Simulation summary

compound  space group  system  theory  remark  result  measured
CuMn₅Ge₂  Amm2  -  HSE06  -  electronic DOS in a window of about ±0.4 eV centered on the Fermi energy 0.400 states/eV per atom; degree of spin polarisation around E_F -41.37 %; maximum spin magnetic moment on a single atom 4.345 μ_B  -
SnPd₂Y  -  slab cut parallel to the (110) plane, thickness ~7 Å, Rh replacing the outermost Pd atoms  HSE06  -  calculated bandgap 0.00 eV  -
Zn₃PdY₃Si₂  P31m  neutral Si monovacancy (V_{Si}), supercell size: 27 atoms  r2SCAN  -  average outward relaxation of the first-neighbor shell around the defect 0.018 Å; largest displacement magnitude among host-lattice atoms 0.097 Å  -
AgAlTeSe  I212121  -  HSE06  -  mass per unit volume 5.112 g/cm3; mean nearest-neighbor separation 2.543 Å; unit-cell parameter a 6.125 Å; unit-cell edge length b 6.313 Å; c-axis length 11.47 Å; mean separation ⟨d⟩ between tellurium and its 4 closest neighbors 2.692 Å  -
L12 PdCu3  Pm-3m  Lu substituting for Pd, 1 in 8  r2SCAN  -  electronic DOS in a window of about ±0.4 eV centered on the Fermi energy 0.335 states/eV per atom  -
RhCs₄O₄  I4/m  -  MACE-MPA-0 (machine-learned potential)  not the ground state  bulk modulus K 24 GPa  -
Rb₂TeBr₄I₂  I4/m  Se incorporated on the Br sublattice (Se_{Br}), 1 out of 20  HSE06  doubtful  c-axis length 11.45 Å  -
Hf2TiInC  P4/mmm  neutral C vacancy, 30-atom cell, from the pure elements  r2SCAN+D3(BJ)-ATM+SOC  doubtful: it includes the strain energy of another functional's geometry  E_form 2.47 eV  -
CeLi₂N₂ (10-11) surface  P-3m1  8.0 Å thick film  HSE06  -  calculated minimum direct band gap 2.757 eV  -
ditantalum silicide (100) surface  Pnma  16.8 Å thick film  HSE12s  -  calculated bandgap 0.00 eV  bulk Ta2Si (I4/mcm): band gap 0 eV (metallic, no gap)
enargite-type Cu₃SbS₄  -  N incorporated on the S sublattice (N_{S}) (site 2 of 3), 1 out of 16  r2SCAN  -  unit-cell parameter a 7.479 Å; unit-cell edge length b 6.479 Å; c-axis length 6.200 Å; ⟨d⟩ from the doped site to its 4 NNs 1.978 Å; volumetric strain based on volume per atom -2.967 %  -
Pb3Bi2S6  P-1  neutral S vacancy (site 1 of 7), 44-atom cell, from the pure elements  HSE06  doubtful: it includes the strain energy of another functional's geometry  E_form 2.18 eV  -
lead cobalt tungstate  C2/m  Fe incorporated on the Co sublattice (Fe_{Co}), 1 out of 4  r2SCAN  not the ground state  net magnetic moment of the simulation cell (spin only) 13 μ_B; maximum spin magnetic moment on a single atom 3.707 μ_B  -
Zn₂CaSr₃ (110) surface  P4/mmm  5.5 Å thick film  r2SCAN+SOC  doubtful  electronic DOS in a window of about ±0.2 eV centered on the Fermi energy 0.869 states/eV per atom  -
LiNbO2  P63/mmc  Al substituting for Li, 1 in 8  SCAN+rVV10  doubtful: it includes the strain energy of another functional's geometry  energy of substitution 3.65 eV  -
SiGe₂  C222₁  -  GAM  -  enthalpy of formation 0.28 eV per atom  -
trilithium niobate (010) surface  Pmn2₁  11.2 Å thick film  HSE06  -  surface energy per unit area 0.43 J/m2  -
Ga₉ZnMn₂  Cm  short dopant–dopant distance  PBEsol+DMFT  -  maximum dynamically screened moment of a d shell in the paramagnetic state 1.706 μ_B; largest instantaneous d-shell magnetic moment 2.465 μ_B  -
Cu₂AuAg₇Mn  Cm  -  PBEsol  -  atomic volume 15.6 A^3/atom  -
SnIn₂MgO₆  R3  neutral Sn monovacancy (V_{Sn}), supercell size: 40 atoms  LDA  -  net magnetic moment of the simulation cell (spin only) 4 μ_B; maximum spin magnetic moment on a single atom 0.576 μ_B  -
Zn₂CdRb₂S₄  C2/m  neutral Cd monovacancy (V_{Cd}), pure-element reservoirs, 36-atom supercell  HSE06  doubtful: it includes the strain energy of another functional's geometry  E_form 4.26 eV  -
In₃Pt₂Y₂  C2/m  -  r2SCAN+SOC  -  electronic DOS in a window of about ±0.2 eV centered on the Fermi energy 0.659 states/eV per atom  -
C14 Laves phase ScTc2  P63/mmc  (10-10) surface, 9.0 Å film  PBEsol  -  electronic DOS in a window of about ±0.2 eV centered on the Fermi energy 0.889 states/eV per atom  -
SnSr₂I₆  R-3m  neutral H in an interstitial position (Hᵢ), supercell size: 36 atoms  r2SCAN+D3(BJ)  -  calculated largest energy gap near the Fermi level 1.351 eV; calculated gap between the highest occupied and lowest unoccupied levels 1.351 eV  -